Simulation summary

When Co2TiGe in I4/mmm is calculated with SOGGA11, the mean atomic volume is 13 Å^3/atom.
When LiRhS2 in R-3m is calculated with HSE06, the formation enthalpy is -1.0 eV per atom.
When AuMgRbTe2 in Cmme is calculated with PBEsol (remark: doubtful), the CBM effective mass is 0.35 mₑ.
We ran PBEsol on ordered BaSe0.25Te0.75 in Pmmm ((001) biaxial strain, ε = -2.4%) and found that its mean atomic volume is 39 Å^3/atom.
When OsCs2O2F4 in C2/m is calculated with PBEsol (remark: doubtful), the static dielectric constant is 9.
When SnCu2Ca in R-3m (keeping the CaPd2Sn lattice) is calculated with PBEsol (remark: doubtful), the Fermi velocity averaged over the Fermi surface is 7.574 10⁵ m/s.
When TiTaW2Mo4 in P4/mmm is calculated with PBEsol, the mean atomic volume is 16 Å^3/atom.
When ordered In0.75Al0.25P0.75Sb0.25 in Pmm2 ((100) biaxial strain, ε = +2%) is calculated with PBEsol, the mean atomic volume is 27 Å^3/atom.
When AgRbS in P63/mmc is calculated with PBEsol, the B0 is 37 GPa.
We ran PBEsol on Mg2CdZnSe4 in Amm2 and found that its softest optical mode frequency at q = 0 (negative if unstable) is 36.40 cm⁻¹, its one-third of the trace of the high-frequency dielectric tensor is 5.997 and its n∞ (orientational average) is 2.449.
When CoPt2Pd in P-1 is calculated with r²SCAN, the magnetic moment per atom is 0.8 μB/atom.
When SnKH in P21/m is calculated with HSE12, the calculated minimum direct band gap is 1.041 eV.
We ran PBEsol on Ag2Sr2AsPO8 in Amm2 (-1% strain applied along the [010] axis) and found that its static dielectric constant is 11.
When ordered Mg0.5Zn0.5PbBr4 in C2/m (-3% strain applied along the [010] axis) is calculated with rVV10, the total energy per atom referenced to zero strain is 3.192 meV per atom and the uniaxial stress (tension positive) is -1.135 GPa.
We ran r2SCAN+rVV10 on HgCaNaSb in F-43m and found that its calculated minimum direct band gap is 0.709 eV.
We ran r²SCAN on BiCa in P63/mmc ((0001) biaxial strain, ε = -1.6%) and found that its out-of-plane strain normal to (0001) is 0.434 %.
We ran WC on Co9TiTa2 in P-3m1 ((0001) biaxial strain, ε = +1.5%) and found that its density of states within about 0.4 eV of the Fermi energy is 1.246 states/eV per atom.
When BeS in P63/mmc is calculated with rev-vdW-DF2, the energy relative to wurtzite is 498.2 meV per atom.
We ran MACE-MPA-0 (machine-learned potential) on PdNiCo in Imm2 and found that its Voigt–Reuss–Hill shear modulus is 79.08 GPa, its Young's modulus (Voigt–Reuss–Hill average) is 207.0 GPa, its isotropic Poisson ratio (VRH) is 0.309, its vL (polycrystal) is 5.399 km s⁻¹, its polycrystalline transverse sound velocity is 2.839 km s⁻¹ and its elastic Debye temperature θD is 405.8 K.
When GeSi2 in P-3m1 ((0001) biaxial strain, ε = -0.5%) is calculated with r²SCAN, the out-of-plane strain normal to (0001) is 0.183 %.
We ran HSE06 on CuRh3 in P4/mmm and found that its density of states within about 0.2 eV of the Fermi energy is 0.709 states/eV per atom and its Fermi velocity averaged over the Fermi surface is 5.039 10⁵ m/s.
We ran SCAN on In2AuPd in Fm-3m and found that its formation enthalpy is -0.3 eV per atom.
When MoTaCN in P31m is calculated with PET-OMat-S (machine-learned potential), the C44 is 161.2 GPa, the isotropic Poisson ratio (VRH) is 0.284, the vL (polycrystal) is 6.697 km s⁻¹, the polycrystalline transverse sound velocity is 3.680 km s⁻¹ and the elastic Debye temperature θD is 543.1 K.
When Y2ZrN3 in I4/mmm is calculated with HISS, the calculated band-gap energy is 0.0 eV.
We ran PBEsol on ZnIrCu2 in P4/mmm and found that its elastic Debye temperature θD is 349.0 K.
When SnScIO6 in P312 ((0001) biaxial strain, ε = +1.2%) is calculated with r²SCAN, the softest optical mode frequency at q = 0 (negative if unstable) is 45.32 cm⁻¹, the one-third of the trace of the high-frequency dielectric tensor is 4.976 and the n∞ (orientational average) is 2.231.
We ran r²SCAN on W3TaSe4Te4 in Pmm2 and found that its density of states within about 0.4 eV of the Fermi energy is 0.244 states/eV per atom.
We ran r2SCAN+D3(BJ) on WLu6O12 in R-3 and found that its one-third of the trace of the high-frequency dielectric tensor is 4.401, its n∞ (orientational average) is 2.098 and its birefringence (ne − no) is -0.046.
When ZrWN in P31m is calculated with r²SCAN, the phonon-limited basal-plane resistivity at room temperature is 45.78 μΩ cm, the c-axis ρe-ph at room temperature is 28.66 μΩ cm, the λ is 0.389 and the electron mean free path (EMFP) at room temperature is 5.300 nm.
When Bi2AuAgCaBa in C2/m is calculated with HSE12s, the density of states within about 0.4 eV of the Fermi energy is 0.054 states/eV per atom.
We ran PET-MAD-S 1.6+D3(BJ) (machine-learned potential) on LiYCl4 in C2/m and found that its B0 is 18 GPa.
We ran r2SCAN+SOC on CaRhGeSi2 in I4mm (on the lattice of SrRhGeSi2) and found that its density of states within about 0.2 eV of the Fermi energy is 0.370 states/eV per atom.